Simulation summary

LC-ωPBE-D3(BJ)/SMD//B3LYP-D4 gives the aqueous process yielding Si(OH)2(CH3)(OP(O)(OH)2) + SiH3(OH) from Si(OH)2(CH3)(OSiH3) + H3PO4 (undissociated molecules at 1 mol/L in pure water, no explicit solvent) (remark: checked against only a few measurements) a free energy of reaction ΔGr (T = 25 °C) of 4.6 kJ/mol. LAK on r2SCAN geometries gives an O atom (bonded to 2 Ga and 2 Zn at 1.96 to 2.09 Å) in amorphous InGaZnO4 (defect-free, quenched sample 6) (remark: such values missed their lab check; a learned potential made the glass) a NQCC C_Q for ¹⁷O of 3.68 MHz. r2SCAN on r2SCAN+rVV10 geometries gives intact adsorbed HfCp2Cl2 on amorphous SiO2 with 4.1 OH per nm² (coverage 0.69 per nm²) (remark: one small patch, and a learned potential made the glass; the surface is metastable, as it has a lower form) a vacuum-level shift upon adsorption (vs. the adsorbate-free surface) of -0.10 eV. rev-vdW-DF2//r2SCAN+rVV10 predicts that tetrakis(tert-butoxo)hafnium adsorbed on a full inhibitor layer of acetylacetone (enol) (bound by Hacac → C5H7O2* + ½ H2; 2.7 per nm²) on bare (111) face of copper (1.48 nm² cell) (remark: not checked against measurements; the inhibitors move aside, over an unknown barrier) has a ΔE_ads for the molecularly adsorbed state (negative = stable) of -0.52 eV. DFT (r2SCAN) predicts that 90° Shockley partials in germanium [Fd-3m] (Burgers vector 1/6⟨112⟩, line along ⟨110⟩, glide plane (111), core structure: glide set, with the double-period reconstruction, dipole array with cores 20 Å apart) (remark: the same calculation in HSE06 missed its lab check) has a HOMO position above bulk Ev, bulk bandgap 0.34 eV of 0.02 eV and an energy of the lowest empty state with respect to the top of the bulk valence band, at a bulk energy gap of 0.34 eV of 0.24 eV. HSE06 (partly with r2SCAN force constants) + T-matrix and Boltzmann transport predicts that As at the N position (As_N) in gallium(III) nitride (charge +1, 1 unpaired electron, no free-carrier scattering, averaged over directions) (remark: the same calculation in r2SCAN missed its lab check on dopants that give free carriers; the defect's scattering is probably a little low; leaves out scattering by the defect's spin or reorientation; rough, as its electronic state depends on the k-points) has a κph (T = 300 K, n_def = 1 × 10¹⁷ cm⁻³) of 237 W/(m·K), a lattice thermal conductivity at 300 K for a defect concentration of 1 × 10¹⁸ cm⁻³ of 228 W/(m·K), a lattice thermal conductivity κl (300 K, 1e19 defects/cm³) of 176 W/(m·K) and a lattice thermal conductivity at 300 K for a defect concentration of 1 × 10²⁰ cm⁻³ of 77.7 W/(m·K). r2SCAN+rVV10 on r2SCAN geometries gives an extra Zn atom in amorphous CaMgSi2O6 (charge +2, mean over cells) (remark: not checked against measurements; a learned potential made the glass) a barrier to diffuse 10 Å from its lowest-energy site of 2.03 eV. ωB97M(2)//PBE0-D3(BJ) predicts that gaseous Co(dmp)3 (dmp: 3-dimethylaminopropyl) (remark: a ground state's spin is unsure) has a singlet–triplet splitting, ET − ES of 104.9 kJ/mol. DFT (PBEsol) predicts that scandium-doped ZrO2 in the polar Pca2_1 phase, Sc on 6.25% of cation sites with compensating V_O on 1.56% of O sites (clamped to the polar phase's (001) plane at +3% biaxial strain, in its own lowest orientation, one quasi-random Zr30Sc2O63 cell) (remark: not checked against measurements) has a short lattice constant of the pseudocubic cell of 4.957 Å, a pseudocubic lattice parameter bpc, with apc ≤ bpc ≤ cpc of 5.201 Å and a pseudocubic long-axis length of 5.404 Å. PBEsol at r2SCAN's lattice gives an O–O defect pair (O_C–O_C) in 4H-carborundum (4H polytype, charge +2, C1 symmetry) a mean O–Si distance over 3 neighbors of the defect O with the shorter nearest-Si distance of 1.813 Å and an average O–Si bond length (3 bonds) for the defect O atom farther from its nearest Si of 1.862 Å. transition-state theory on r2SCAN+rVV10 gives the reaction Cl* + H* → HCl(g) (recombinative desorption) at the two atoms of one dimer (Ge-Cl and Ge-H) on otherwise H-covered Si(001)-2×1, with its top two layers of Ge (2.36 nm² cell) (remark: this method missed its lab check on barriers; the products lie above the transition state) a log10 of the rate constant in s⁻¹ at 400 °C of -0.1, a log10 of the rate constant in s⁻¹ at 600 °C of 2.9, a log10 of the rate constant in s⁻¹ at 800 °C of 4.9 and a log10 of the rate constant in s⁻¹ at 1000 °C of 6.2. rev-vdW-DF2//r2SCAN+rVV10 gives aniline adsorbed on fluorinated bixbyite Y2O3(111), with 3.1 bridging F per nm² (coverage 0.52 per nm², intact) (remark: not checked against measurements) an adsorption energy, negative when adsorption is favourable of -1.57 eV. ωB97M-V//ωB97X-D3(BJ) predicts that the gas-phase dissociation SiCl2(NEtMe)⁺ → SiCl(NEtMe)⁺ + Cl (remark: not checked against measurements) has a D(0 K) of 4.57 eV. DFT (r2SCAN) gives slip by 1/3[2-1-10] on the (01-10) plane in molybdenum monocarbide [P-6m2] (remark: not checked against measurements) an unstable stacking-fault energy, relaxed only along the normal of 4202 mJ/m², a fractional slip displacement at the energy maximum, relaxed only along the plane normal of 0.5 and a maximum restoring stress, relaxation along the plane normal only of 45.07 GPa. PBE0-D3(BJ) on r2SCAN+rVV10 geometries gives the reaction Si-C + H2O → Si-OH + H-C of one molecule with one Si-C bond in organosilicate glass (SiCOH) with CH2 as a quarter of its bridges (modelled as Si32C16O48H32) (at one 1.86 Å bond picked as typical, with the attacked Si bonded to 3 O and 1 C, and the leaving C to 2 H and 2 Si at angles of 106°, 109° and 117° to the bond) (remark: barely checked against measurements; the glass is a bond-switching model; probably about 0.2 eV too low, to judge by coupled cluster on molecules) a saddle-point energy (isolated molecule + pristine glass taken as zero) of 1.99 eV and a ΔE‡ relative to the molecule's lowest minimum beside the bond of 2.37 eV. DD-PBE0 on HSE06 geometries gives Co at the Hf position (Co_Hf) in monoclinic hafnium dioxide [P21/c] (charge +1, spin 1, about C1 symmetry, nucleus: O with 3 Hf at 2.04 to 2.17 Å, 4.01 Å from the atom with the most spin) (remark: a lower, rearranged state exists; the ground state is unsure) a ¹⁷O A_iso of -3.90 MHz, an axial component of the ¹⁷O hyperfine tensor, (A∥ − A_iso)/2 of -3.67 MHz, a ¹⁷O nuclear quadrupole coupling e²Qq/h of 1.22 MHz and an atomic spin population (Voronoi partitioning) of 0.040 electrons.